optB86b-vdW gives an antiparallel bilayer of PtS2 on HfS2 midway between AbC AcB and AbC BaC stacking (sites lettered from the bottom, anions in capitals, strained to a common lattice) (remark: not checked against measurements; sensitive to the choice of valence shells) an energy relative to AbC AcB stacking of 19.58 meV per unit cell and an interlayer spacing between the facing atomic planes of 3.068 Å.

r2SCAN+rVV10 gives wurtzite AlN with Ca on 16.7% of the cation sites and Ti on 16.7% of the cation sites ((0001) film at +2% biaxial strain, one quasi-random Al32Ca8Ti8N48 cell) (remark: this method missed its lab check) an optical permittivity perpendicular to c of 5.21 and an optical permittivity along c of 5.41.

ωB97M-V//ωB97X-D3(BJ) gives the gas-phase dissociative electron attachment e⁻ + ZnEt(NCO) → Zn(NCO)⁻ + C2H5 (remark: not checked against measurements) a thermochemical threshold energy at 0 K of 0.82 eV.

ωB97M-V//ωB97X-D3(BJ) predicts that the gas-phase dissociative ionization e⁻ + SiMe2Ph → SiMe2⁺ + Ph + 2 e⁻ (remark: not checked against measurements) has a thermochemical threshold energy at 0 K of 10.82 eV.

PBEsol on HSE06 geometries predicts that Se at the O position in InGaZnO4 (IGZO) [P2/m, no. 10] (Ga and Zn ordered in rows, charge +1, spin 1/2, on the O site with 2 Ga and 2 Zn at a mean 2.03 Å, about Cs symmetry, nucleus: Ga with 3 O at 1.81 to 1.88 Å and 1 Se at 2.33 Å, 2.33 Å from the atom with the most spin, mean of 2 alike) (remark: this charge is never the stable one) has a net spin on the atom (in its Voronoi cell) of -0.002 electrons.

B3LYP-D4/C-PCM predicts that the first transition state of Ge-O bond breaking in the aqueous etching of GeO2 by HF (modeled with the Ge(OGeH3)(OH)2-OGeH3 cluster) (3 further explicit waters, etchant at 1 mol/L, associative path; at this point: Ge-F forms and 2 H transfers) has a Ge-O distance (bond to the leaving group) of 1.775 Å, a magnitude of the imaginary frequency of 151 cm-1, a Ge-F distance (forming bond) of 2.327 Å and an angle between the forming bond and the bond to the leaving group of 82 degrees.

HSE06-D3(BJ)//r2SCAN+rVV10 gives the reaction O-H* + HfCp2Me2 → O-Hf(C5H5)2Me* + CH4 (HfCp2Me2 = bis(cyclopentadienyl)dimethylhafnium) at a full inhibitor layer of (dimethylamino)trimethylsilane (bound by SiMe3(NMe2) + H* → SiC3H9* + C2H7N; 2.8 per nm²) on a-SiO2 with an OH site density of 4.1 sites/nm² (A = 1.45 nm² per cell) (remark: not checked against measurements; from a constrained structure, not a true saddle; one patch of a glass that a learned potential made; the slab has a lower form; the true top may be higher) a transition-state energy (relative to the separated reactants) of 2.03 eV, an activation barrier (from the adsorbed state) of 2.67 eV and a shift of the transition-state energy by the inhibitor (inhibited less uninhibited surface, each at its best site) of 2.87 eV.

ωB97X-D3(BJ) gives gaseous TeH(NEtMe) (name: (ethylmethylamido)hydridotellurium) a zero-point energy of 3.207 eV.

transition-state theory on r2SCAN+rVV10 predicts that bis(ethylcyclopentadienyl)ruthenium adsorbed on a full inhibitor layer of aniline (bound by aniline + OH* → C6H6N* + H2O; 2.7 per nm²), less one molecule per cell, on amorphous TiO2 with 4.1 OH per nm² (1.46 nm² cell, gas at 10 Pa) (remark: not checked against measurements; one patch of a glass that a learned potential made; with estimated vibrations) has a log10 of the equilibrium fractional coverage by the intact molecule, ignoring reactions (250 °C) of -4.3.

harmonic transition-state theory on optB88-vdW//rev-vdW-DF2 predicts that the reaction Ru(C2H5)Cp(CO)2* → RuCp(CO)2* + C2H5* on Ru(0001) precovered with 5.0 O per nm² (in-plane cell area 1.59 nm²) (remark: the same calculation in rev-vdW-DF2 missed its lab check on clean surfaces' barriers; may be too fast, as any rise to the separated fragments isn't counted) has a log10 of the forward rate constant in s⁻¹ (200 °C) of 5.1, a log10 of the forward rate constant in s⁻¹ (300 °C) of 6.4, a log10 of the forward rate constant in s⁻¹ (400 °C) of 7.4 and a log10 of the reaction probability per collision from the gas (300 °C, if the layer doesn't block it) of 0.0.

r2SCAN+rVV10 gives β-phase Si3N4(0001) with 6.0 NH2 and 6.0 NH per nm² and 2.7 HCl per nm² adsorbed on it (surface area of 1.50 nm² per cell) a mean Bader charge before the modification (surface N bonded to 1 H of the added atoms) of -1.57 e and a mean Bader charge after the modification (surface N bonded to 1 H of the added atoms) of -1.49 e.

HSE06 + Boltzmann transport with a constant mean free path gives B2 TiRu (r2SCAN-relaxed structure) (remark: not checked against measurements) a transverse orbital magnetoresistance Δρ/ρ (averaged over three axes, with field times mean free path at 100 T nm) of 0.55 %, a transverse orbital magnetoresistance Δρ/ρ (averaged over three axes, with field times mean free path at 1000 T nm) of 39 %, a longitudinal orbital magnetoresistance Δρ/ρ (averaged over three axes, with field times mean free path at 100 T nm) of 0.029 % and a longitudinal orbital magnetoresistance Δρ/ρ (averaged over three axes, with field times mean free path at 1000 T nm) of 0.55 %.

binary-encounter-Bethe (BEB) theory on Hartree-Fock orbitals with an ωB97M-V threshold gives gaseous PtCl(CO)2 (name: dicarbonylchloroplatinum) (remark: not checked against measurements; Hartree-Fock's electronic state may differ from DFT's) a peak total electron-impact ionization cross section of 13.2 Å² and an electron energy at the peak of the ionization cross section of 84 eV.

rev-vdW-DF2 predicts that a single tantalum adatom on the clean (100) surface of silicon with a p(2×2) buckled-dimer reconstruction (remark: the same calculation in r2SCAN+rVV10 missed its lab check on barriers) has a hopping diffusion barrier in the easiest direction of 2.169 eV.

ωB97M-V/C-PCM//B3LYP-D4 predicts that the aqueous cleavage of the Si-P bond of SiH2(OH)-PH2 (a cluster model of phosphorus-doped silicon) by OH⁻ (explicit solvation by 3 further H2O, 1 mol dm⁻³ etchant, by an associative mechanism) (remark: this method missed its lab check) has a Gibbs energy barrier at 25 °C (largest rise from the reactants or any minimum reached first) of 54.4 kJ/mol and a log10 of the Eyring rate per bond in s⁻¹ (25 °C, 1 mol/L of etchant) of 3.3.

HSE06 on r2SCAN geometries gives an O atom (bonded to 3 In and 2 Zn; to 2 In and 2 Zn without the defect; 3.70 Å from the defect) at an O vacancy holding one H (charge -1; as H on metal; the missing O was bonded to 1 In and 3 Zn; nearest metals In at 1.9 Å, Zn at 1.9 Å, Zn at 2.3 Å, Zn at 2.4 Å and Zn at 3.6 Å) in amorphous In-Zn oxide (In:Zn = 1:2) (remark: such values missed their lab check; a learned potential made the glass; it may ionize in a larger cell; metals trap two of the electrons, and in HSE06 such forms are almost never as stable as charge +1) a quadrupole coupling C_Q of ¹⁷O of -1.94 MHz.